Relaxed structures from a DFT study of CHCH2CO adsorbed on Ir(100)

They can include metastable forms and reference structures, such as a clean host or a free molecule. Learned potentials proposed many of the starting structures, and made any amorphous part.

A slab (C3H3Ir80O), relaxed in rev-vdW-DF2 with the first 48 atoms held:
87
Lattice="10.9144 0 0 0 10.9144 0 0 0 25" pbc="T T F"
Ir 0 0 6
Ir 2.729 0 6
Ir 5.457 0 6
Ir 8.186 0 6
Ir 0 2.729 6
Ir 2.729 2.729 6
Ir 5.457 2.729 6
Ir 8.186 2.729 6
Ir 0 5.457 6
Ir 2.729 5.457 6
Ir 5.457 5.457 6
Ir 8.186 5.457 6
Ir 0 8.186 6
Ir 2.729 8.186 6
Ir 5.457 8.186 6
Ir 8.186 8.186 6
Ir 1.364 1.364 7.929
Ir 4.093 1.364 7.929
Ir 6.822 1.364 7.929
Ir 9.55 1.364 7.929
Ir 1.364 4.093 7.929
Ir 4.093 4.093 7.929
Ir 6.822 4.093 7.929
Ir 9.55 4.093 7.929
Ir 1.364 6.822 7.929
Ir 4.093 6.822 7.929
Ir 6.822 6.822 7.929
Ir 9.55 6.822 7.929
Ir 1.364 9.55 7.929
Ir 4.093 9.55 7.929
Ir 6.822 9.55 7.929
Ir 9.55 9.55 7.929
Ir 0 0 9.859
Ir 2.729 0 9.859
Ir 5.457 0 9.859
Ir 8.186 0 9.859
Ir 0 2.729 9.859
Ir 2.729 2.729 9.859
Ir 5.457 2.729 9.859
Ir 8.186 2.729 9.859
Ir 0 5.457 9.859
Ir 2.729 5.457 9.859
Ir 5.457 5.457 9.859
Ir 8.186 5.457 9.859
Ir 0 8.186 9.859
Ir 2.729 8.186 9.859
Ir 5.457 8.186 9.859
Ir 8.186 8.186 9.859
Ir 1.384 1.381 11.849
Ir 4.096 1.373 11.828
Ir 6.82 1.359 11.825
Ir 9.551 1.363 11.825
Ir 1.358 4.097 11.808
Ir 4.089 4.098 11.832
Ir 6.82 4.091 11.818
Ir 9.541 4.091 11.816
Ir 1.359 6.821 11.808
Ir 4.093 6.82 11.81
Ir 6.829 6.819 11.803
Ir 9.548 6.825 11.81
Ir 4.094 9.549 11.813
Ir 6.83 9.546 11.812
Ir 1.363 9.558 11.818
Ir 9.554 9.558 11.824
Ir 8.17 2.729 13.641
Ir 10.887 2.735 13.637
Ir 2.714 5.503 13.636
Ir 5.467 5.472 13.631
Ir 8.185 5.462 13.635
Ir 10.906 5.464 13.635
Ir 0.002 8.187 13.636
Ir 2.728 8.184 13.627
Ir 5.466 8.169 13.625
Ir 8.187 8.185 13.635
Ir 0.007 10.911 13.649
Ir 8.183 10.91 13.641
Ir 2.634 2.721 13.726
Ir 5.47 2.747 13.718
Ir 2.762 10.894 13.725
Ir 5.455 10.89 13.686
C 4.168 0.072 15.298
C 4.204 2.571 15.307
O 3.358 3.476 15.657
H 4.139 10.068 15.904
C 4.269 1.311 16.159
H 5.227 1.303 16.712
H 3.453 1.349 16.905

A slab (C3H3Ir80O), relaxed in rev-vdW-DF2 with the first 48 atoms held:
87
Lattice="10.9144 0 0 0 10.9144 0 0 0 25" pbc="T T F"
Ir 0 0 6
Ir 2.729 0 6
Ir 5.457 0 6
Ir 8.186 0 6
Ir 0 2.729 6
Ir 2.729 2.729 6
Ir 5.457 2.729 6
Ir 8.186 2.729 6
Ir 0 5.457 6
Ir 2.729 5.457 6
Ir 5.457 5.457 6
Ir 8.186 5.457 6
Ir 0 8.186 6
Ir 2.729 8.186 6
Ir 5.457 8.186 6
Ir 8.186 8.186 6
Ir 1.364 1.364 7.929
Ir 4.093 1.364 7.929
Ir 6.822 1.364 7.929
Ir 9.55 1.364 7.929
Ir 1.364 4.093 7.929
Ir 4.093 4.093 7.929
Ir 6.822 4.093 7.929
Ir 9.55 4.093 7.929
Ir 1.364 6.822 7.929
Ir 4.093 6.822 7.929
Ir 6.822 6.822 7.929
Ir 9.55 6.822 7.929
Ir 1.364 9.55 7.929
Ir 4.093 9.55 7.929
Ir 6.822 9.55 7.929
Ir 9.55 9.55 7.929
Ir 0 0 9.859
Ir 2.729 0 9.859
Ir 5.457 0 9.859
Ir 8.186 0 9.859
Ir 0 2.729 9.859
Ir 2.729 2.729 9.859
Ir 5.457 2.729 9.859
Ir 8.186 2.729 9.859
Ir 0 5.457 9.859
Ir 2.729 5.457 9.859
Ir 5.457 5.457 9.859
Ir 8.186 5.457 9.859
Ir 0 8.186 9.859
Ir 2.729 8.186 9.859
Ir 5.457 8.186 9.859
Ir 8.186 8.186 9.859
Ir 1.366 1.355 11.814
Ir 4.093 1.365 11.815
Ir 6.813 1.368 11.807
Ir 9.55 1.365 11.816
Ir 1.371 4.086 11.817
Ir 4.097 4.096 11.824
Ir 6.825 4.096 11.826
Ir 9.548 4.093 11.823
Ir 1.363 6.817 11.833
Ir 4.092 6.816 11.827
Ir 6.82 6.816 11.822
Ir 9.546 6.828 11.822
Ir 1.367 9.549 11.826
Ir 4.088 9.547 11.821
Ir 6.816 9.553 11.811
Ir 9.549 9.559 11.82
Ir 0.001 0.016 13.647
Ir 2.729 0.001 13.639
Ir 5.457 0.002 13.636
Ir 8.176 0.012 13.631
Ir 0.005 2.717 13.63
Ir 2.729 2.726 13.638
Ir 5.46 2.729 13.639
Ir 8.183 2.718 13.634
Ir 2.728 5.451 13.643
Ir 5.469 5.457 13.647
Ir 2.732 8.185 13.645
Ir 5.453 8.189 13.637
Ir 8.157 8.21 13.63
Ir 10.907 5.442 13.689
Ir 8.216 5.482 13.727
Ir 10.895 8.179 13.69
C 9.609 5.583 15.297
C 10.194 8.098 15.613
H 9.541 4.646 15.872
C 9.779 6.757 16.228
O 10.255 9.108 16.284
H 8.866 6.939 16.828
H 10.58 6.525 16.959

A slab (C3H3Ir80O), relaxed in rev-vdW-DF2 with the first 48 atoms held:
87
Lattice="10.9144 0 0 0 10.9144 0 0 0 25" pbc="T T F"
Ir 0 0 6
Ir 2.729 0 6
Ir 5.457 0 6
Ir 8.186 0 6
Ir 0 2.729 6
Ir 2.729 2.729 6
Ir 5.457 2.729 6
Ir 8.186 2.729 6
Ir 0 5.457 6
Ir 2.729 5.457 6
Ir 5.457 5.457 6
Ir 8.186 5.457 6
Ir 0 8.186 6
Ir 2.729 8.186 6
Ir 5.457 8.186 6
Ir 8.186 8.186 6
Ir 1.364 1.364 7.929
Ir 4.093 1.364 7.929
Ir 6.822 1.364 7.929
Ir 9.55 1.364 7.929
Ir 1.364 4.093 7.929
Ir 4.093 4.093 7.929
Ir 6.822 4.093 7.929
Ir 9.55 4.093 7.929
Ir 1.364 6.822 7.929
Ir 4.093 6.822 7.929
Ir 6.822 6.822 7.929
Ir 9.55 6.822 7.929
Ir 1.364 9.55 7.929
Ir 4.093 9.55 7.929
Ir 6.822 9.55 7.929
Ir 9.55 9.55 7.929
Ir 0 0 9.859
Ir 2.729 0 9.859
Ir 5.457 0 9.859
Ir 8.186 0 9.859
Ir 0 2.729 9.859
Ir 2.729 2.729 9.859
Ir 5.457 2.729 9.859
Ir 8.186 2.729 9.859
Ir 0 5.457 9.859
Ir 2.729 5.457 9.859
Ir 5.457 5.457 9.859
Ir 8.186 5.457 9.859
Ir 0 8.186 9.859
Ir 2.729 8.186 9.859
Ir 5.457 8.186 9.859
Ir 8.186 8.186 9.859
Ir 1.368 1.369 11.824
Ir 4.087 1.363 11.827
Ir 6.819 1.359 11.821
Ir 9.551 1.364 11.815
Ir 1.368 4.096 11.826
Ir 4.088 4.091 11.822
Ir 6.824 4.087 11.811
Ir 9.554 4.084 11.807
Ir 1.364 6.82 11.823
Ir 4.1 6.817 11.822
Ir 6.831 6.82 11.82
Ir 9.551 6.821 11.816
Ir 4.089 9.549 11.834
Ir 1.358 9.557 11.817
Ir 6.82 9.553 11.826
Ir 9.541 9.552 11.814
Ir 2.722 -0.001 13.643
Ir 5.457 0.003 13.645
Ir 8.187 0.001 13.638
Ir 10.911 0 13.638
Ir 0 2.731 13.639
Ir 2.728 2.74 13.647
Ir 5.46 2.725 13.637
Ir 8.188 2.729 13.636
Ir 5.481 5.429 13.63
Ir 8.197 5.447 13.631
Ir 10.904 5.454 13.634
Ir 8.202 8.187 13.647
Ir 10.903 8.191 13.63
Ir 2.753 5.487 13.726
Ir 2.713 8.179 13.69
Ir 5.45 8.166 13.69
C 2.854 6.88 15.297
C 5.368 7.469 15.614
H 1.917 6.811 15.872
C 4.028 7.048 16.228
O 6.377 7.535 16.286
H 4.213 6.133 16.823
H 3.795 7.844 16.963

A slab (C3H3Ir80O), relaxed in rev-vdW-DF2 with the first 48 atoms held:
87
Lattice="10.9144 0 0 0 10.9144 0 0 0 25" pbc="T T F"
Ir 0 0 6
Ir 2.729 0 6
Ir 5.457 0 6
Ir 8.186 0 6
Ir 0 2.729 6
Ir 2.729 2.729 6
Ir 5.457 2.729 6
Ir 8.186 2.729 6
Ir 0 5.457 6
Ir 2.729 5.457 6
Ir 5.457 5.457 6
Ir 8.186 5.457 6
Ir 0 8.186 6
Ir 2.729 8.186 6
Ir 5.457 8.186 6
Ir 8.186 8.186 6
Ir 1.364 1.364 7.929
Ir 4.093 1.364 7.929
Ir 6.822 1.364 7.929
Ir 9.55 1.364 7.929
Ir 1.364 4.093 7.929
Ir 4.093 4.093 7.929
Ir 6.822 4.093 7.929
Ir 9.55 4.093 7.929
Ir 1.364 6.822 7.929
Ir 4.093 6.822 7.929
Ir 6.822 6.822 7.929
Ir 9.55 6.822 7.929
Ir 1.364 9.55 7.929
Ir 4.093 9.55 7.929
Ir 6.822 9.55 7.929
Ir 9.55 9.55 7.929
Ir 0 0 9.859
Ir 2.729 0 9.859
Ir 5.457 0 9.859
Ir 8.186 0 9.859
Ir 0 2.729 9.859
Ir 2.729 2.729 9.859
Ir 5.457 2.729 9.859
Ir 8.186 2.729 9.859
Ir 0 5.457 9.859
Ir 2.729 5.457 9.859
Ir 5.457 5.457 9.859
Ir 8.186 5.457 9.859
Ir 0 8.186 9.859
Ir 2.729 8.186 9.859
Ir 5.457 8.186 9.859
Ir 8.186 8.186 9.859
Ir 1.361 1.361 11.819
Ir 4.093 1.363 11.819
Ir 6.825 1.362 11.819
Ir 9.55 1.368 11.826
Ir 1.364 4.088 11.83
Ir 4.093 4.095 11.812
Ir 6.822 4.089 11.829
Ir 9.55 4.088 11.829
Ir 1.357 6.826 11.818
Ir 4.093 6.834 11.818
Ir 6.829 6.826 11.817
Ir 9.55 6.817 11.822
Ir 1.361 9.546 11.814
Ir 6.825 9.546 11.813
Ir 4.093 9.554 11.812
Ir 9.55 9.552 11.815
Ir 0.002 -0.001 13.639
Ir 8.184 -0.001 13.639
Ir 0.007 2.725 13.644
Ir 8.178 2.725 13.645
Ir 0.001 5.459 13.643
Ir 8.185 5.459 13.643
Ir 2.72 8.208 13.64
Ir 5.467 8.208 13.639
Ir 8.188 8.185 13.638
Ir 10.913 8.185 13.638
Ir 2.725 10.907 13.632
Ir 5.461 10.907 13.632
Ir 2.746 2.728 13.705
Ir 5.439 2.73 13.706
Ir 2.746 5.46 13.661
Ir 5.443 5.462 13.659
C 4.09 2.885 15.289
C 4.068 5.455 15.407
H 4.093 1.967 15.897
O 4.074 6.521 16.03
C 4.084 4.114 16.158
H 3.2 4.112 16.825
H 4.972 4.127 16.82

A slab (C3H3Ir80O), relaxed in rev-vdW-DF2 with the first 48 atoms held:
87
Lattice="10.9144 0 0 0 10.9144 0 0 0 25" pbc="T T F"
Ir 0 0 6
Ir 2.729 0 6
Ir 5.457 0 6
Ir 8.186 0 6
Ir 0 2.729 6
Ir 2.729 2.729 6
Ir 5.457 2.729 6
Ir 8.186 2.729 6
Ir 0 5.457 6
Ir 2.729 5.457 6
Ir 5.457 5.457 6
Ir 8.186 5.457 6
Ir 0 8.186 6
Ir 2.729 8.186 6
Ir 5.457 8.186 6
Ir 8.186 8.186 6
Ir 1.364 1.364 7.929
Ir 4.093 1.364 7.929
Ir 6.822 1.364 7.929
Ir 9.55 1.364 7.929
Ir 1.364 4.093 7.929
Ir 4.093 4.093 7.929
Ir 6.822 4.093 7.929
Ir 9.55 4.093 7.929
Ir 1.364 6.822 7.929
Ir 4.093 6.822 7.929
Ir 6.822 6.822 7.929
Ir 9.55 6.822 7.929
Ir 1.364 9.55 7.929
Ir 4.093 9.55 7.929
Ir 6.822 9.55 7.929
Ir 9.55 9.55 7.929
Ir 0 0 9.859
Ir 2.729 0 9.859
Ir 5.457 0 9.859
Ir 8.186 0 9.859
Ir 0 2.729 9.859
Ir 2.729 2.729 9.859
Ir 5.457 2.729 9.859
Ir 8.186 2.729 9.859
Ir 0 5.457 9.859
Ir 2.729 5.457 9.859
Ir 5.457 5.457 9.859
Ir 8.186 5.457 9.859
Ir 0 8.186 9.859
Ir 2.729 8.186 9.859
Ir 5.457 8.186 9.859
Ir 8.186 8.186 9.859
Ir 4.112 1.342 11.801
Ir 9.535 1.348 11.793
Ir 1.364 1.362 11.816
Ir 6.826 1.361 11.813
Ir 1.364 4.113 11.806
Ir 4.103 4.095 11.807
Ir 6.827 4.093 11.809
Ir 9.547 4.095 11.801
Ir 1.368 6.834 11.836
Ir 6.821 6.822 11.815
Ir 9.575 6.8 11.85
Ir 6.82 9.541 11.81
Ir 9.553 9.54 11.809
Ir 1.37 9.566 11.831
Ir 4.084 9.557 11.836
Ir 4.066 6.809 11.859
Ir 10.887 0.003 13.635
Ir 5.483 2.728 13.622
Ir 8.205 2.722 13.628
Ir 8.174 5.449 13.639
Ir 5.476 5.454 13.642
Ir 5.459 8.192 13.642
Ir 8.185 8.19 13.639
Ir 10.91 8.206 13.647
Ir 5.475 10.91 13.635
Ir 8.189 10.909 13.63
Ir 10.899 2.737 13.658
Ir 2.796 2.752 13.701
Ir 2.764 5.472 13.695
Ir 10.881 5.465 13.706
Ir 2.725 8.226 13.662
Ir 2.695 0.065 13.772
C 1.285 3.305 15.093
C 2.782 1.478 15.343
O 1.303 4.647 15.315
H 3.707 1.297 15.907
C 1.724 2.267 16.143
H 0.874 1.663 16.504
H 2.195 2.767 17.006
